Simulation summary

Within DFT-r2SCAN, zinc diarsenide in P2₁/c (carriers: electrons, level: amset, length: 16, thickness: 5, oxide: 1, gates: 2, supply: 0.7, off: -8) (remark: with a gap too narrow to bar tunnelling) is found to have a SS (nFET) of 69 mV per decade and a NMOS DIBL of 56 mV/V. YAl₂N₃ in Cmc2₁ (carriers: electrons, level: amset, length: 16, thickness: 5, oxide: 1, gates: 2, supply: 0.7, off: -8) was studied in DFT-r2SCAN, where its SS (nFET) equals 73 mV per decade, its NMOS DIBL equals 74 mV/V, its electron mobility along the channel equals 112 cm2/V·s and its Fröhlich scattering rate of electrons in the channel equals 28.2 per ps.